Computed values

At the PET-MAD-S 1.6 (machine-learned potential) level, antifluorite Li2O shows a wavenumber of the lowest-lying optical phonon at the Brillouin zone centre (negative if imaginary) of 466.1 cm-1. According to HSE06@PBE, Hf1 Pt1 Si1 [F-43m] (under uniaxial strain of +1% in the [001] direction) has a calculated lowest direct bandgap of 2.658 eV. At the GGA-PBEsol level, Au1 Ga1 Hf1 Sc1 [F-43m] shows a D_calc of 10.94 g/cm^3, a mean nearest-neighbor separation of 2.891 Å, a lattice parameter a of 6.676 Å and a Hf-site bond length averaged over the 8 nearest neighbours of 2.891 Å. At the SevenNet-l3i5 (machine-learned potential) level, Al2 C4 Ta3 Ti3 [P3m1] shows a volume per atom of 13.1 Å³/atom.